Compound & System & Theory & Remark & Band position (harmonic approximation) [1/cm] \\
\hline
SiO2(101) (α-cristobalite, 4.9 NH2/nm²) & band of the bend of NH bonded to Hf and Si (one mode per cell) at the reacting site after the step N-H* + Hf(NEtMe)4 → N-Hf(NEtMe)3* + HNEtMe, in-plane cell area of 1.6 nm² & rev-vdW-DF2 & such values missed their lab check in r2SCAN+rVV10; one of several forms of this termination; the product may have lower forms & 1031 \\